Simulation summary

monoclinic CoZrBr$_6$ (space group C2/c) | r²SCAN+U+rVV10 | hole effective mass along [100]: 2.6 mₑ | b-axis hole mass m$_h$,b: 3.1 mₑ | m$_h$* along c: 17 mₑ
monoclinic SmNi2B2 (space group C2/c, no. 15) | DFT-r2SCAN | shear modulus G: 68.6 GPa | modulus of elasticity: 181 GPa | Poisson ratio: 0.32 | ρ: 7.76 g cm⁻³ | bulk modulus (K): 168 GPa | universal elastic anisotropy index: 0.80
tetragonal Hf$_2$In$_3$ (space group P4/m) | DFT-r2SCAN | EFG V$_{zz}$ (Hf): -13.4 ×10²¹ V/m² | electric field gradient asymmetry η at the hafnium nucleus: 0.87 | Hf NQCC (absolute value): 1089 MHz | maximum hafnium nuclear quadrupole resonance (NQR) frequency: 214 MHz
tetragonal Ca$_4$Pd$_3$Zn (space group I4/mcm) | DFT-r2SCAN | EFG V$_{zz}$ (Ca): -1.39 ×10²¹ V/m² | electric field gradient asymmetry η at the calcium nucleus: 0.05 | Ca NQCC (absolute value): 1.37 MHz | maximum calcium nuclear quadrupole resonance (NQR) frequency: 0.293 MHz | EFG V$_{zz}$ (Zn): 1.42 ×10²¹ V/m² | electric field gradient asymmetry η at the zinc nucleus: 0.00
rhombohedral Ti$_2$PTe$_2$ (space group R$\bar{3}$m) | r²SCAN+rVV10 | heat of formation: -1.04 eV per atom
rhombohedral Y$_8$GeP$_3$Te$_3$ (space group R$\bar{3}$m) | r²SCAN+rVV10 | wavelength of the dip in reflectivity: 670 nm | reflectance at the dip: 27 %
orthorhombic K$_2$ZnTe$_2$ (space group Ibam) | r²SCAN+rVV10 | hole effective mass along [100]: 1.5 mₑ | b-axis hole mass m$_h$,b: 1.7 mₑ | m$_h$* along c: 3.6 mₑ
cubic SrAuSi (space group P2$_1$3) | DFT-r2SCAN | V/N: 24.4 Å^3/atom